Calculated properties

When FeZn₃O₄ (Amm2) (spins up-up-down) is calculated with DFT-PBEsol, the calculated E_gap is 0.0 eV.